At the SevenNet-0 (machine-learned potential) level, Sc$_2$SnN in P6$_3$/mmc shows an E$_f$ of -1.3 eV/atom.
At the DFT (LDA) level, Pu$_2$Ir$_3$Rh$_3$B$_4$ in P6/mmm shows a DOS within ~0.4 eV of E$_F$ of 1.129 states/eV per atom, a spin polarization P close to the Fermi level of 74.80 % and a largest on-site spin moment of 4.792 μ_B.
According to r²SCAN+rVV10, Nb on the Sn site in Ba$_3$Sn$_2$O$_7$ in I4/mmm (site fraction 1/4) (remark: doubtful: it includes the strain energy of another functional's geometry) has an energy of substitution of -2.6 eV.
According to DFT-PBEsol, TiCoNi$_2$ in P4/mmm has a DOS within ~0.4 eV of E$_F$ of 0.806 states/eV per atom, a spin polarization P close to the Fermi level of -36.20 % and a largest on-site spin moment of 0.535 μ_B.
According to vdW-DF2, Nb on the vanadium site (site 1 of 2) in V$_5$RuGa$_2$ in P-4m2 (site fraction 1/20) has an energy of substitution of 0.3 eV.
At the HSE12 level, Zr$_2$TaAu$_2$ in I4/mmm shows a DOS within ~0.4 eV of E$_F$ of 0.648 states/eV per atom.
According to DFT-HSE06, In$_2$GaAl$_2$P$_3$Sb$_2$ in C2 has a calculated electronic band gap of 1.3 eV.
At the DFT-r2SCAN level, a neutral O monovacancy (site 6 of 6) in Ca4SmB3O10 in Cm (36 atoms per supercell) shows a total spin magnetic moment of the cell of 10 μ_B and a largest on-site spin moment of 4.988 μ_B.